crystal; space group; system; functional; result
W4S6TeSe; Cm, No. 8; -; optPBE-vdW; electron effective mass m* 0.60 m₀
CsBe4P3; P4/mmm, No. 123; under uniaxial strain of -1% in the [100] direction; MACE-MPA-0 (machine-learned potential); cell volume per atom 17 A^3/atom